Formula; Symmetry; System; Theory; Remark; Result
aluminum tungsten oxide Al₆WO₁₂; R3̄; -; HSE06 hybrid DFT; -; theoretical electronic band gap 4.21 eV
Sc₂SeTe₂; R3̄m; -; HSE06 hybrid DFT; -; theoretical direct band gap 1.753 eV
Ba3Ta2O8; R-3m; -; DD-RSH-CAM; -; theoretical direct band gap 7.713 eV
Hf₂TiS₂Se₄; P3m1; -; rVV10; -; minimum optical phonon frequency ω_min at the Γ point (imaginary modes negative) 19.34 1/cm
γ-P₃N₅; -; at 16 GPa; HSE06 hybrid DFT; -; theoretical direct band gap 4.673 eV
ordered Sn₀.₅Si₀.₁₂₅Ge₀.₃₇₅; Pmm2; -; HSE06 hybrid DFT; -; mean atomic volume 28.3 Å3/atom
PtS₂Cl₂; C2/m; +0.8% uniaxial strain along [010]; rVV10; without LO-TO splitting; highest phonon wavenumber at q = 0 (without LO–TO splitting) 415 1/cm
Co₂Ge₂STe₃; R3m; -; r2SCAN meta-GGA; -; "D_calc 6.276 g/cc; average nearest-neighbor distance ⟨dNN⟩ 2.487 angstrom; a-axis length 3.724 angstrom; Co-site bond distance averaged over the first neighbor shell 2.422 angstrom"
HgIn₄As₄Se; R3m; -; HSE06 hybrid DFT; doubtful: the gap is so narrow that the bands may be inverted; electron band mass 0.02 m₀
intermetallic LaZr₂Ga₂; I4/mmm; -; r2SCAN meta-GGA; -; ρλ figure of merit for c-axis transport 9.922 10⁻¹⁶ Ω m²
niobium ruthenium silicide NbRuSi; P6̄m2; +1% biaxial strain in the (10-10) plane; HSE06 hybrid DFT; -; minimum optical phonon frequency ω_min at the Γ point (imaginary modes negative) 130.6 1/cm
Ga₃AlAs₂Sb₂; P3m1; -; r2SCAN meta-GGA; -; "minimum optical phonon frequency ω_min at the Γ point (imaginary modes negative) 40.25 1/cm; directionally averaged lattice thermal conductivity κL at 300 K 21.46 W/m·K; κL (⊥ c, 300 K) 24.99 W/m·K; c-axis lattice thermal conductivity at 300 K 14.40 W/m·K; average lattice thermal conductivity of the isotopically pure crystal at 300 K 21.85 W/m·K"
Ti₃VCN₃; P4mm; -; PET-MAD-S 1.6 (machine-learned potential); -; minimum optical phonon frequency ω_min at the Γ point (imaginary modes negative) 138.9 1/cm
Sc3Ru3BP2; P-62m; -; PET-OMat-S (machine-learned potential); -; "elastic stiffness c44 120.3 GPa; Poisson's ratio (Voigt–Reuss–Hill average) 0.236; longitudinal acoustic velocity (polycrystalline average) 6.989 km s⁻¹; shear sound speed (polycrystalline) 4.110 km s⁻¹; ΘD (elastic) 560.2 K"
Y4In3GaSe2; Pm; -; MS1; -; DOS near EF (about ±0.4 eV) 0.233 states/eV per atom
YAgSSe; R3̄m; -; GGA-PBEsol; -; "harmonic mean of the directional hole effective masses 0.908 m₀; shear modulus (VRH average) 19.19 GPa; E_VRH 52.78 GPa; relative total energy (P21 phase taken as zero) 36.67 meV per atom; Poisson's ratio (Voigt–Reuss–Hill average) 0.376"